Calculated properties

| formula | symmetry | method | result | observed |
|---|---|---|---|---|
| Bi₂S₃ | #165 | r²SCAN+rVV10 | crystal density 6.25 g/cm3; energy relative to competing phases 45 meV atom⁻¹; cohesive energy per atom 3.27 eV per atom | Bi2S3 (Pnma): density 7 g/cm³, cohesive energy 1393.7 kJ/mol (298 K, enthalpy of atomisation at 298.15 K) |
| ZnV₂O₆ | #64 | r²SCAN | crystal density 3.78 g/cm3; energy relative to competing phases 17 meV atom⁻¹; cohesive energy per atom 5.41 eV per atom | ZnV2O6 (C2): density 4350 kg/m³, or 4.35 g/cm³ |
| TlCu₂Te₂ | #139 | r²SCAN+rVV10 | crystal density 8.03 g/cm3; energy relative to competing phases -28 meV atom⁻¹; cohesive energy per atom 3.31 eV per atom; density of states at the Fermi energy 0.33 per eV per atom | - |
| K₇AgCrV₈Te₇O₄₈ | #143 | r²SCAN | crystal density 3.98 g/cm3; energy relative to competing phases 68 meV atom⁻¹; cohesive energy per atom 4.59 eV per atom | - |
| Cu₂MoO₆ | #136 | r²SCAN+U | crystal density 5.80 g/cm3; energy relative to competing phases 116 meV atom⁻¹ | - |
| Ba₃HfO₅ | #129 | r²SCAN | crystal density 6.52 g/cm3; cohesive energy per atom 6.10 eV per atom | - |
| MgAl2O4 | Imma | r²SCAN+U | crystal density 3.64 g/cm3 | MgAl2O4 (spinel, Fd-3m): density 3.58 g/cm³ (transparent ceramic) |
| Cs₂GeCl₄ | #12 | r²SCAN+rVV10 | crystal density 3.40 g/cm3; energy relative to competing phases 13 meV atom⁻¹; cohesive energy per atom 3.35 eV per atom | - |
| ScAl3O6 | Pna21 | r²SCAN | crystal density 3.76 g/cm3; energy relative to competing phases 34 meV atom⁻¹; cohesive energy per atom 6.60 eV per atom | - |
| Sr3PbMn4O10 | Pmn21 | r²SCAN+U | crystal density 6.15 g/cm3 | - |
| LiCu₃ | #139 | r²SCAN | crystal density 7.10 g/cm3; energy relative to competing phases 25 meV atom⁻¹; cohesive energy per atom 3.32 eV per atom; density of states at the Fermi energy 0.29 per eV per atom | - |
| Nb₅Si₃ | #140 | r²SCAN | crystal density 7.13 g/cm3; energy relative to competing phases 44 meV atom⁻¹; cohesive energy per atom 6.46 eV per atom; density of states at the Fermi energy 0.47 per eV per atom | density 7.16 g/cm³ |